According to r2SCAN on HSE06 geometries, the In_Ga–V_Ga center in gallium mononitride (GaN) (charge -1, spin 1, about Cs symmetry, nucleus: Ga with 4 N at 1.92 to 1.95 Å, 1.92 Å from the atom with the most spin, mean of 2 alike) has a ⁶⁹Ga quadrupolar coupling constant CQ of 11.5 MHz and a net unpaired spin inside the atomic Voronoi polyhedron of -0.007 electrons.